self-trapped holes (a peroxide at charge +2) in amorphous In-Ga oxide (In:Ga = 1:5), on atoms within a few Å of an O site at the top of the valence band, originally bonded to Ga at 1.77 Å, Ga at 1.79 Å, Fermi level at the conduction band minimum, against the perfect film by r²SCAN (remark: a learned potential made the glass; not checked against measurements, and a related check on crystals missed; a single hole may be bound too weakly; one site in one model) → defect formation energy, q = +1 1.84 eV
atomic H adsorbed on Ni/Si-terminated NiSi(111) precovered with 5.2 H per nm², cell cross-section 1.16 nm^2 by rev-vdW-DF2 (remark: this method missed its lab check on clean surfaces; the layer rearranges into a higher form than its reference, and a lower one may exist; the search may have missed a lower arrangement of the layer) → formation energy relative to H2(g) 0.00 eV, ΔE_ads relative to the clean surface (positive = weaker adsorption) 0.61 eV
Ru(CO) adsorbed on CO-precovered Ru(0001) with 9.8 CO per nm², cell cross-section 1.02 nm^2 by rev-vdW-DF2 (remark: this method missed its lab check on clean surfaces; an adsorbed state may be short-lived) → energy of formation from Ru(s), CH4(g), H2O(g) and H2(g) 3.27 eV, ΔE_ads relative to the clean surface (positive = weaker adsorption) 1.02 eV
an O vacancy near the interface of amorphous HfO2 on amorphous InGa3Zn2O8, 3.0 Å into the amorphous HfO2 from interface 2, at a site bonded to 3 Hf, Fermi level at the VBM of amorphous InGa3Zn2O8, against O2 molecules by r²SCAN (remark: one site in one model; not converged with the cell's size; a lower structure may be missing; not checked against measurements) → formation energy (q = +2) 0.57 eV
one H2O inserted into the amorphous Ga2O3 network as either an intact molecule or a pair of hydroxyls, at a site beside a void where it rests at charge 0 as two hydroxyls, with O bonded to Ga at 1.88 Å, Ga at 1.95 Å, and O bonded to Ga at 1.99 Å, Ga at 2.03 Å, Fermi level at the conduction band minimum, against water vapour by HSE06 (remark: a learned potential made the glass; not checked against measurements, and a related check on crystals missed; without dispersion; one site in one model; includes a lasting rearrangement of the glass) → defect formation energy, q = 0 -0.65 eV
a-HfO2/a-Al2O3 interface with a nearby oxygen vacancy, 3-coordinated site (all Al) in a-Al2O3, 3.1 Å away from interface 2, E_F at the top of the a-HfO2 valence band, μ set by molecular O2 by r²SCAN (remark: one site in one model; the defect moves or rebonds away from this site; not converged with the cell's size; a lower structure may be missing; not checked against measurements) → formation energy (q = +2) 0.12 eV
CCN on Al/Ir-terminated IrAl(110) by RPBE//rev-vdW-DF2 (remark: the same calculation in rev-vdW-DF2 missed its lab check) → formation energy relative to CH4(g), NH3(g) and H2(g) 5.18 eV
CH3C(C)CH3 on Al/Ni-terminated NiAl(110) by r2SCAN+rVV10//rev-vdW-DF2 (remark: the same calculation in rev-vdW-DF2 missed its lab check) → formation energy ΔE_f with respect to gaseous CH4 and H2 3.92 eV
N dopant at the O site of amorphous In-Zn-O with cation ratio In:Zn = 1:3, O site with initial bond lengths O–Zn 1.98, 2.03, 2.04 Å and O–In 2.06 Å, Fermi level at the CBM, chemical potentials from ½N2 and ½O2 by HSE06 (remark: a learned potential made the glass; not checked against measurements, and a related check on crystals missed; one site in one model) → defect formation energy, q = +1 5.26 eV, defect formation energy, q = -1 4.21 eV
SiClN(CH3)2* on Si-terminated TiSi(210) (cell axes b < c < a) by rev-vdW-DF2 (remark: this method missed its lab check) → formation energy relative to CH4(g), NH3(g), SiH4(g), HCl(g) and H2(g) -0.70 eV
oxygen interstitial (O_i) in amorphous In-Ga oxide with In:Ga = 1:2, site forming a peroxide in charge state 0, one O bonded to Ga (1.95 Å) and In (2.25 Å), the other to Ga (1.97 Å) and In (2.30 Å), Fermi level at the CBM, relative to ½O2 by DD-PBE0 (remark: a learned potential made the glass; not checked against measurements, and a related check on crystals missed; a single hole may be bound too weakly; one site in one model; includes a lasting rearrangement of the glass; a lower form of another sort isn't counted) → defect formation energy, q = -1 -0.18 eV
Ta(CH2)(CH3)2Cl2 adsorbed on the Si-terminated TaSi2(10-12) surface by rev-vdW-DF2 (remark: this method missed its lab check) → energy of formation from Ta(s), CH4(g), HCl(g) and H2(g) -0.59 eV
CH2CHCHCHO on Rh(211) by rev-vdW-DF2 (remark: this method missed its lab check) → formation energy relative to CH4(g), H2O(g) and H2(g) 2.55 eV
cyclo[CH(SiH2)CHCHCHCH] adsorbed on Si-terminated C54-TiSi2(111) by r2SCAN+rVV10//rev-vdW-DF2 (remark: the same calculation in rev-vdW-DF2 missed its lab check) → formation energy relative to SiH4(g), CH4(g) and H2(g) 6.02 eV
interstitial F in amorphous Ga-Zn oxide (Ga:Zn = 2:1), at a site where it rests at charge -1 as a fluoride ion, with F bonded to Ga at 1.83 Å, Zn at 2.28 Å, Fermi level at the conduction band minimum, against ½F2 by DD-PBE0 (remark: a learned potential made the glass; not checked against measurements; one site in one model) → defect formation energy, q = -1 -4.41 eV
H adatom on Si-precovered tetragonal MoSi2(112) (Si termination plus 9.7 Si adatoms/nm²), cell cross-section 1.24 nm^2 by optB88-vdW//rev-vdW-DF2 (remark: the same calculation in rev-vdW-DF2 missed its lab check on clean surfaces; the surface itself rearranges; the layer has a lower arrangement that the search missed) → formation energy relative to H2(g) -0.57 eV, ΔE_ads relative to the clean surface (positive = weaker adsorption) -0.03 eV